Calculated properties

According to GAM, the (0 1 0) calcium magnesium tungstate surface in P21/c (11.1 Å thick layer) (remark: doubtful: it includes the strain energy of another functional's geometry) has a γ_surf of 1.12 J/m2.
According to WC, the (0001) magnesium boronitride surface in P63/m (4.5 Å thick layer) (remark: doubtful: it includes the strain energy of another functional's geometry) has a γ_surf of 0.74 J/m2.
According to r²SCAN, the (1 0 0) Sc2YN3 surface in P4/nmm (4.9 Å thick layer) has a γ_surf of 2.91 J/m2.
At the EAM (force field) level, the (11-20) AuPd2Pt surface in C2/m (6.9 Å thick layer) shows a γ_surf of 1.79 J/m2.
According to vdW-DF-cx, the (1 0 0) CoVSrP2 surface in I-4m2 (7.6 Å thick layer) (remark: doubtful: it includes the strain energy of another functional's geometry) has a γ_surf of 1.65 J/m2.
According to PBEsol, the (10-10) Al3TiZr2 surface in P63/mmc (14.0 Å thick layer) has a γ_surf of 1.74 J/m2.
At the HSE06 level, the (010) surface of TiNb2Mo6 in P-1 (13.3 Å film) (remark: doubtful: it includes the strain energy of another functional's geometry) shows a γ_surf of 2.91 J/m2.
According to r²SCAN, the (010) surface of Cd5S3Se2 in Cm (6.3 Å film) has a γ_surf of 0.44 J/m2.
According to r²SCAN, the (1 1 0) CoKRb2H6 surface in Fm-3m (11.7 Å thick layer) has a γ_surf of 0.44 J/m2.
At the PET-OMat-S (machine-learned potential) level, the (1 0 0) Fe3N2 surface in Pnma (8.5 Å thick layer) shows a γ_surf of 1.18 J/m2.
According to PBEsol, the (10-10) Al2Ga3Y surface in P-3m1 (15.7 Å thick layer) has a γ_surf of 1.15 J/m2.
At the PET-OMat-S (machine-learned potential) level, the (0 1 0) Ag4AuPd surface in C2/m (8.1 Å thick layer) shows a γ_surf of 0.93 J/m2.